At the MS-PBEl level, Ba3Pd2Cd2 [Immm] shows a computed energy band gap of 0.00 eV. According to HSE06 hybrid DFT, GaSc2N3 [Cmcm] (ordered Cmcm structure with 22% unlike-atom pairs) has a computed energy band gap of 1.97 eV. At the vdW-DF-cx level, CoNiAl2 [Pmma] (+2% equibiaxial strain in (010)) shows a computed energy band gap of 0.00 eV. At the HSE06 hybrid DFT level, SrMg2Li6 [Immm] shows a computed energy band gap of 0.00 eV.